First-principles data

With PBE, we obtain for the (100) surface of ZnSiO3 (space group C2/m) (11.8 Å film) a CBM depth below vacuum of 5.01 eV.